Computed values

| compound | symmetry | system | theory | result |
|---|---|---|---|---|
| Na2BaBi3TcO13 | P-3 | (0001) surface | HSE06, as a correction to r2SCAN+rVV10 | ionization energy I from DFT-HSE06 10.08 eV; hybrid-functional (HSE06) electron affinity at the most stable facet 7.40 eV |
| IrSr₂NaO₆ | P2₁/c, No. 14 | - | r2SCAN meta-GGA | K_0 86 GPa |